We ran DFT (PBEsol) on the (11-20) face of NaInSe$_2$ (space group R-3m) (thickness t = 5.9 Å) and found that its average nearest-neighbor distance is 2.683 Å, its slab thickness d between the centres of the outermost atoms is 4.281 Å and its separation of the closest pair of atoms is 2.524 Å.
We ran DFT (PBEsol) on the (100) surface of AgCuIn4 (space group I422) (6.8 Å film) and found that its average nearest-neighbor distance is 2.728 Å, its slab thickness d between the centres of the outermost atoms is 5.522 Å and its separation of the closest pair of atoms is 2.693 Å.
We ran DFT (PBEsol) on the (100) face of In$_4$GaP$_5$ (space group Imm2) (thickness t = 6.1 Å) and found that its average nearest-neighbor distance is 2.457 Å, its slab thickness d between the centres of the outermost atoms is 4.640 Å and its separation of the closest pair of atoms is 2.319 Å.
We ran DFT (PBEsol) on the (11-20) face of FeRh$_2$Ni (space group P-6m2) (thickness t = 5.2 Å) (remark: doubtful) and found that its average nearest-neighbor distance is 2.369 Å, its slab thickness d between the centres of the outermost atoms is 3.940 Å and its separation of the closest pair of atoms is 2.270 Å.
When a sheet of Ga6Se3TeS2 is calculated with DFT (PBEsol), the average nearest-neighbor distance is 2.431 Å, the thickness excluding van der Waals radii is 5.028 Å, the cell parameter a is 6.482 Å and the mean interatomic distance between tellurium and its 3 nearest neighbouring atoms is 2.647 Å.
We ran DFT (PBE) on a slab cut parallel to the (10-10) plane of NbN (approximately 8 Å thick, with Zr on the outermost Nb sites) and found that its average nearest-neighbor distance is 2.179 Å, its thickness excluding van der Waals radii is 6.643 Å and its d$_{NN}$ between a substituted site and the rest of the film is 2.176 Å.
We ran DFT (PBEsol) on the (110) face of TiMoN (space group I4$_1$md) (thickness t = 5.9 Å) and found that its average nearest-neighbor distance is 1.961 Å, its slab thickness d between the centres of the outermost atoms is 4.473 Å and its separation of the closest pair of atoms is 1.861 Å.
When the (010) face of rammelsbergite (NiAs$_2$) (thickness t = 14.4 Å) is calculated with DFT (PBEsol), the average nearest-neighbor distance is 2.310 Å, the slab thickness d between the centres of the outermost atoms is 13.05 Å and the separation of the closest pair of atoms is 2.270 Å.
We ran DFT (PBEsol) on the (100) face of orthorhombic perovskite SrZrO$_3$ (space group Pnma) (thickness t = 5.8 Å) and found that its average nearest-neighbor distance is 2.079 Å, its slab thickness d between the centres of the outermost atoms is 4.774 Å and its separation of the closest pair of atoms is 1.935 Å.
When the (100) face of SnSiO$_4$ (space group P-42$_1$m) (thickness t = 4.5 Å) is calculated with DFT (PBEsol), the average nearest-neighbor distance is 1.695 Å, the slab thickness d between the centres of the outermost atoms is 4.030 Å and the separation of the closest pair of atoms is 1.634 Å.
When the (010) surface of lautite (CuAsS) (space group Pnma) (3.8 Å film) is calculated with DFT (PBE), the average nearest-neighbor distance is 2.230 Å, the slab thickness d between the centres of the outermost atoms is 2.156 Å and the separation of the closest pair of atoms is 2.205 Å.
When the (110) face of tetrataenite (NiFe) (thickness t = 8.7 Å) is calculated with DFT (PBEsol), the average nearest-neighbor distance is 2.439 Å, the slab thickness d between the centres of the outermost atoms is 6.961 Å and the separation of the closest pair of atoms is 2.422 Å.
We ran PBE+D3(BJ) on an atomically thin sheet of alpha-V$_2$O$_5$ (space group Pmmn) (1 monolayer) and found that its average nearest-neighbor distance is 1.701 Å, its thickness excluding van der Waals radii is 4.422 Å, its cell parameter a is 3.570 Å and its length of lattice vector b is 11.31 Å.
We ran PBE+D3(BJ) on an atomically thin sheet of CdCl$_2$ (space group R-3m) (5 layers thick) and found that its average nearest-neighbor distance is 2.656 Å, its thickness excluding van der Waals radii is 26.41 Å and its average layer spacing d$_{avg}$ is 5.875 Å.
When the (110) face of rock salt HfC (space group Fm-3m) (thickness t = 6.6 Å) is calculated with DFT (PBE), the average nearest-neighbor distance is 2.170 Å, the slab thickness d between the centres of the outermost atoms is 4.710 Å and the separation of the closest pair of atoms is 2.159 Å.
When the (010) surface of PbSi2Ge3 (space group Imm2) (18.4 Å film) is calculated with DFT (PBEsol), the average nearest-neighbor distance is 2.463 Å, the slab thickness d between the centres of the outermost atoms is 17.58 Å and the separation of the closest pair of atoms is 2.384 Å.